DFT results

According to r2SCAN, a Ga atom (with a share of the trapped electrons; neighbours O at 1.88, 1.93 and 1.94 Å; nearest metal Zn at 2.40 Å; 1.53 Å from the defect) at an O vacancy with one H 3.6 Å away (charge -1; as H on metal; the missing O was bonded to 2 In and 1 Zn; the metals nearest to the vacant site are Zn at 1.4 Å, Ga at 1.5 Å, In at 2.4 Å, Zn at 2.9 Å and Zn at 3.5 Å) in InGaZnO4 (amorphous, quench rate = 3 K/ps) (remark: a learned potential made the glass; metals trap two of the electrons, and in HSE06 such forms are almost never as stable as charge +1) has a gain of s electrons in the atom's sphere (relative to the same atom without the defect) of 0.12.
At the r2SCAN level, an In atom (bonded to 5 O; to 6 O without the defect; 3.12 Å from the defect) at an O vacancy (charge 0; the missing O was bonded to 3 Ga; nearest metals Ga at 1.5 Å, Ga at 1.6 Å, Ga at 2.6 Å, In at 3.1 Å and Ga at 3.4 Å) in In-Ga-O in the amorphous phase (In:Ga at. ratio 1:2) (remark: such values missed their lab check, which had only other elements; a learned potential made the glass) shows a quadrupole coupling C_Q of ¹¹⁵In of -393 MHz and a field-gradient asymmetry η of 0.68.
At the HSE06 level, the H_i-Ta_Hf complex in hafnium zirconium oxide (HfZrO4) (No. 7) (polar orthorhombic phase, Hf and Zr in alternate (001) planes, charge +1, spin 1/2, about C1 symmetry, nucleus: O with 1 Ta at 2.05 Å, 1 Zr at 2.15 Å, 1 Hf at 2.17 Å and 1 H at 2.18 Å, 2.05 Å from the atom with the most spin) (remark: this charge is never the stable one) shows an isotropic ¹⁷O hyperfine coupling a of 4.05 MHz, an axial ¹⁷O hyperfine coupling b (A∥ = a + 2b) of -4.06 MHz, a quadrupole coupling eQVzz/h of ¹⁷O of 2.59 MHz, a field-gradient asymmetry η of 0.24, a net spin on the atom (in its Voronoi cell) of 0.038 electrons and a net s spin on the atom (in its PAW sphere) of -0.001 electrons.
At the r2SCAN on r2SCAN+rVV10 geometries level, a Cl atom (bonded to Al, and to Ti of the surface) of intact adsorbed AlMe2Cl on pristine anatase TiO2(101) (adsorbed at an areal density of 0.86/nm²) shows a Bader charge of Cl (ground state) of -0.77 e, a Bader charge of Cl (with the core hole, counting its charge) of -0.01 e and an adsorbate's gain of Bader electrons with the core hole (which overstates the charge transfer) of 0.18.
At the ωB97M-V/SMD//B3LYP-D4 level, Ge–Si bond cleavage in GeH(SiH3)(OH)-SiH3 (SiGe cluster model) by HF2⁻ and NH4⁺ in aqueous solution (extra explicit H2O: 3, etchant: 1 mol/L, preassociated, pathway: direct, no adduct) (remark: this method missed its lab check; ωB97M-V's barriers for Ge and SiGe are far above those from measured etch rates) shows a Gibbs energy barrier at 25 °C (largest rise from the reactants or any minimum reached first) of 143.9 kJ/mol and a log10 of the Eyring rate per bond in s⁻¹ (25 °C, 1 mol/L of preassociated etchant) of -12.4.
According to RPBE//r2SCAN+rVV10, the removal of one surface atom as NF3(g) on initially clean (100) surface of cubic TaN after 2.6 N per nm² were each replaced by 3 F (0.77 nm² surface cell) (remark: not checked against measurements; an upper bound; r2SCAN+rVV10's magnetism here may be an artefact; the starting surface has a lower form) has a removal energy (at the easiest site found, with any ligands taken from the surface) of 11.71 eV.
According to r2SCAN on HSE06 geometries, Lu on Hf's site next to Zr on Hf's site in monoclinic HfO2 (P21/c) (charge 0, spin 1/2, about C1 symmetry, nucleus: Hf with 7 O at 2.04 to 2.20 Å, 2.11 Å from the atom with the most spin) has a net spin on the atom (in its Voronoi cell) of -0.015 electrons.
According to rev-vdW-DF2, the reaction Mo((CH3)3CN)2(N(CH3)2)2* → Mo((CH3)3CN)2(CH3NCH2)(N(CH3)2)* + H* on Si-terminated tetragonal MoSi2(112) precovered with 19.4 Mo per nm² (surface cell area 1.65 nm²) (remark: this method missed its lab check on clean surfaces' barriers; only an estimate, as no saddle converged) has an energy of the transition state relative to the gas-phase reactant of -5.79 eV.
At the r2SCAN+rVV10 level, one N2 molecule in GeSe2 in non-crystalline form (at the minimum-energy site of one simulation cell, centre 3.28 Å from the closest atom of the guest-free glass, closest contact N···Se = 3.33 Å) (remark: not checked against measurements; a learned potential made the glass) shows a solution energy (from the free gas, negative if bound) of -0.15 eV and a zero-point correction to the solution energy of 0.03 eV.
According to HSE06-D3(BJ)//r2SCAN+rVV10, the reaction O-Zr(C5H5)(NMe2)2* + O3 → O-Zr(C5H5)(NMe2)(NMeCH2-OOOH)* (oxidant's insertion; following O-H* + ZrCp(NMe2)3 → O-Zr(C5H5)(NMe2)2* + HNMe2; the grafted Zr is bonded to one O of the surface) on α-cristobalite SiO2(101) with 4.9 single silanols per nm² (1.63 nm² cell) (remark: not checked against measurements; a higher saddle may lie on the way; a lower path may exist; an electron probably moves on adsorption; one determinant describes ozone poorly; the surface has already gained unpaired spins) has an activation barrier (from the adsorbed state) of 0.59 eV and an overall barrier (largest rise from any state to a later one) of 0.59 eV.
According to HSE06 on r2SCAN geometries, an O atom (bonded to 3 Ga; 2.49 Å from the defect) at an O vacancy holding one H (charge +1; as H on metal; the missing O was bonded to 2 In and 1 Ga; nearest metals Ga at 1.9 Å, In at 2.1 Å, In at 2.4 Å, Ga at 3.0 Å and In at 3.1 Å) in In-Ga-O in the amorphous phase (In:Ga at. ratio 2:1) (remark: such values missed their lab check; a learned potential made the glass) has a quadrupole coupling C_Q of ¹⁷O of 5.78 MHz.
At the optB88-vdW//rev-vdW-DF2 level, the reaction CH3CH2I* → CH2CH2I* + H* on Ir(111) precovered with 2.5 Me-amd per nm² (1.61 nm² cell, Me-amd: N,N'-dimethylacetamidinate) (remark: not checked against measurements) shows a reaction energy (each species adsorbed separately) of -0.20 eV.
At the HSE06 ΔSCF level, an O atom (bonded to 3 Hf at 2.06 to 2.26 Å; 4.0 Å from the defect's centre; 3.0 Å into the amorphous HfO2 from the interface) at a Ge dangling bond (backed by three Ge) with added Cl (charge 0; 0.2 Å into the amorphous HfO2 from the interface) in a stack of (001)Ge/HfO2 structure (remark: atoms' shifts narrowly missed their lab check; one small model of the interface; includes a wider rearrangement of the stack) shows a core-level O 1s binding-energy shift (relative to the mean line inside the amorphous HfO2 without the defect) of -0.35 eV.
At the r2SCAN level, Ta_Be in wurtzite BeO (No. 186) shows a distance from the Ta atom to its nearest neighbour, O (charge -2) of 1.99 Å, a displacement of the Ta atom from the lattice site (charge -2) of 0.61 Å and a displacement of the Ta atom from the lattice site (charge -3) of 0.48 Å.
According to PBEsol with a finer k-mesh on r2SCAN+rVV10 geometries, a shorted MFM capacitor with a Pca21 Hf0.5Zr0.5O2(001) ferroelectric layer and SrVO3(001) electrodes (VO2 termination) (8 cation planes thick, ordered alloy, cubic perovskite SrVO3 strained to fit the film, abrupt single-domain model, polarization counted from cubic fluorite) (remark: the same calculation in HSE06 missed its lab check; the electrode is strained by up to 6.8%; an electrode reconstructed; sensitive to spin) has a hole barrier (interface that the polarization points toward) of 1.47 eV.
According to r2SCAN+rVV10, the etch step (*C)3Si• + IF5(g) → (*C)3SiF + IF4(g) (the dangling bond taking F from IF5) on 4H-SiC(0001) slab whose top-layer Si atoms are each capped with a single H (0.98 nm² surface cell) (remark: this method missed its lab check on barriers; no saddle was found; on the hexagonally stacked one of this polytype's two terraces; semilocal DFT tends to lower or remove radicals' barriers) has an activation barrier (from the start of the path) of 0.00 eV and an overall barrier (largest rise from any state to a later one, desorption included) of 0.32 eV.
At the RPBE level, a single Sb adatom at an A step (with a square microfacet) of Pd(111) (remark: the same calculation in r2SCAN+rVV10 missed its lab check on barriers; the slab's magnetism may be an artefact) shows a hopping barrier on the upper terrace of 0.095 eV, a hopping barrier along the step's foot of 0.487 eV, a barrier for descending the step by a hop, from its upper edge of 0.787 eV, a Ehrlich-Schwoebel barrier by a hop (descent saddle less terrace saddle) of 0.789 eV, a barrier for descending the step by exchange, from its upper edge of 0.096 eV and a Ehrlich-Schwoebel barrier by exchange (descent saddle less terrace saddle) of 0.097 eV.
According to harmonic transition-state theory on optB88-vdW//rev-vdW-DF2, the reaction MoO(EtCp)* → Mo(EtCp)* + O* on Mo(110) (remark: the same calculation in rev-vdW-DF2 missed its lab check on barriers; an adsorbate's ring lies on the surface, and has nearly left its metal) has a log10 of the backward rate constant in s⁻¹ (300 °C, per site at unit coverages) of 7.1.
At the r2SCAN+rVV10//rev-vdW-DF2 level, splitting of chemisorbed Al(CH3) into a aluminum adatom and adsorbed CH3 on RuAl(110) with a mixed aluminum/ruthenium termination (remark: this method puts whole depositions too far uphill; the slab's lower magnetic state isn't used) shows a reaction energy (each species adsorbed separately) of 0.33 eV.
At the ωB97M-V//ωB97X-D3(BJ) level, gaseous Sb(NHMe)3 (name: tris(methylamido)antimony) (remark: not checked against measurements) shows a vertical ionization energy of 8.08 eV and an adiabatic ionization energy of 7.54 eV.
According to rev-vdW-DF2//r2SCAN+rVV10, the reaction PCl3(g) → PCl2* + Cl* (dissociative adsorption; PCl2 goes to the Si adatom and Cl to the Si rest atom) at an adatom and the nearest rest atom (bare Si and bare Si) on clean Si(111)-2×2 with adatoms (1.54 nm² cell) (remark: r2SCAN+rVV10 missed its lab check on barriers) has an activation barrier (from the adsorbed state) of 0.32 eV, a transition-state energy (relative to the separated reactants) of -0.27 eV, a reverse barrier of 2.22 eV and an overall barrier (largest rise from any state to a later one) of 0.32 eV.
According to r2SCAN on HSE06 geometries, Be on C's site next to a vacancy of C in C (Fd-3m) (charge -1, spin 1/2, about Cs symmetry, nucleus: C with 4 C at 1.51 to 1.55 Å, 1.51 Å from the atom with the most spin) has a net spin on the atom (in its Voronoi cell) of -0.006 electrons.
At the HSE06 level, the P_N-Cd_Ga complex in wurtzite GaN (No. 186) (charge 0, spin 1/2, about Cs symmetry, nucleus: N with 3 Ga at 1.90 to 1.92 Å and 1 Cd at 2.13 Å, 3.46 Å from the atom with the most spin, mean of 3 alike) shows a net p spin on the atom (in its PAW sphere) of 0.050 electrons.
According to r2SCAN, the interstitial-interstitial C–H complex in Ru (No. 194) (96-site cell, pair separation 2.74 Å, 2 common host neighbours, C with 6 and H with 6 Ru neighbours) (remark: not checked against measurements) has a binding energy (positive if they attract) of -0.060 eV.
According to harmonic transition-state theory on RPBE//rev-vdW-DF2, scission of Zr(CH3O)(CH3)* into Zr(CH3)* and CH3O* on Al-terminated ZrAl3 (110) in the D0₂₃ (ZrAl3-type) structure has a log10 of the forward rate constant in s⁻¹ (200 °C) of -1.7, a log10 of the forward rate constant in s⁻¹ (300 °C) of 0.7, a log10 of the forward rate constant in s⁻¹ (400 °C) of 2.4 and a log10 of the backward rate constant in s⁻¹ (300 °C, per site at unit coverages) of 2.7.
According to r2SCAN-D4//ωB97X-D3(BJ), the gas-phase oxidative addition Pt(CH3)2(CO)2 + CH3CH2I → Pt(C2H5)(CH3)2I(CO)2 (remark: the same calculation in ωB97M-V missed its lab check on transition metals' reaction enthalpies) has a reaction enthalpy at 298 K of -7.8 kJ/mol.
According to transition-state theory on rev-vdW-DF2//r2SCAN+rVV10, the reaction Si-H* + Si2Cl6 → Si-Si(SiCl3)Cl2* + HCl (ligand exchange on a hydrogen-ended surface; SiCl3 = trichlorosilyl) on Si0.5Ge0.5(100)-(2×1), with one H on each dimer atom (1.22 nm² cell) (remark: not checked against measurements; one random arrangement of the alloy) has a log10 of the rate of crossing the barrier in s⁻¹ (from the gas at 1 Torr, per free site, 100 °C) of -16.2, a log10 of the rate of crossing the barrier in s⁻¹ (from the gas at 1 Torr, per free site, 200 °C) of -12.6, a log10 of the rate of crossing the barrier in s⁻¹ (from the gas at 1 Torr, per free site, 300 °C) of -10.2, a log10 of the rate of crossing the barrier in s⁻¹ (from the gas at 1 Torr, per free site, 400 °C) of -8.5, a log10 of the rate constant of crossing the barrier in s⁻¹ (from the adsorbed state, 100 °C) of -9.0 and a log10 of the rate constant of crossing the barrier in s⁻¹ (from the adsorbed state, 200 °C) of -4.3.
According to r2SCAN, a Ga atom (bonded to 4 O at 1.81 to 1.91 Å) in In-Ga-O in the amorphous phase (In:Ga at. ratio 1:5) (pristine, quenched model 6) (remark: such values missed their lab check; a learned potential made the glass) has a quadrupole coupling C_Q of ⁷¹Ga of 26.7 MHz and a field-gradient asymmetry η of 0.28.
At the r2SCAN+rVV10 on rescaled r2SCAN geometries level, P trapped at a vacancy of N in Ti2N (P42/mnm) (P next to 6 Ti, including the vacancy's formation, P taken from P2 gas, removed N referred to the pure element) (remark: not checked against measurements) shows a solution energy (without zero-point energy) of 2.22 eV and a solution energy (with zero-point energy from r2SCAN) of 2.28 eV.
At the rev-vdW-DF2 on r2SCAN+rVV10 geometries level, one Ne atom in ZrSiO4 in non-crystalline form (at one cell's bottleneck, in a ring of 3 Zr, 2 Si and 5 O atoms, centred 1.99 Å from the nearest atom of the undisturbed glass, closest contact Ne to O 2.25 Å) (remark: not checked against measurements; a learned potential made the glass) shows a barrier to permeation (highest point of the easiest path through the glass, relative to the free gas) of 1.86 eV and a barrier to diffusion (highest point of the easiest path through the glass, relative to the lowest site) of 1.75 eV.
At the PBEsol level, a single Hf adatom on clean α-Al2O3(0001) (remark: the same calculation in r2SCAN+rVV10 missed its lab check on metal adatoms; a lower site may have been missed; the adatom is metastable, as it's lower once it enters or rearranges the surface) shows an adsorption energy from the free atom (negative if bound) of -4.786 eV.
At the r2SCAN+rVV10 level, HfO2 (orthorhombic, Pca21, polar) with 1.56% of the anions replaced by S (Hf32O63S periodic cell, no epitaxial constraint, relaxed lattice) shows a volume per cation site of 33.38 Å³ and a mean polar displacement of the anions from their fluorite sites of 0.300 Å.